## low-density a-InGaZnO4 model with ρ = 5.24 g·cm⁻³, In atom (with a share of the trapped electrons; neighbours O at 2.06 and 2.15 Å; H at 1.89 Å; nearest metal In at 2.76 Å; 1.55 Å from the defect) at an O vacancy holding one H (charge -1; as H on metal; the missing O was bonded to 2 In and 2 Zn; nearest metals In at 1.5 Å, In at 2.1 Å, Zn at 2.5 Å, Zn at 2.6 Å and Ga at 3.9 Å)
DFT (r2SCAN) results
remark: such values missed their lab check, which had only other elements; a learned potential made the glass; metals trap two of the electrons, and in HSE06 such forms are almost never as stable as charge +1
¹¹⁵In quadrupole coupling C_Q (eQV_zz/h): -305 MHz
quadrupolar asymmetry parameter ηQ: 0.27

## amorphous SiO2 with 4.1 OH groups/nm², O atom (in C8H11O2Si; bonded to C and Si; accepting an H bond from O) of the adsorbed product of the step O-H* + SiPh(OMe)3 → O-SiPh(OMe)2* + MeOH, at a coverage of 0.69/nm²
PBEsol ΔSCF on r²SCAN+rVV10 geometries results
remark: not checked against measurements; one small patch, and a learned potential made the glass; the surface is metastable, as it has a lower form; the product may have lower forms
core-level O 1s binding-energy shift (relative to O bonded to C and Si in gaseous SiPh(OMe)3): 0.54 eV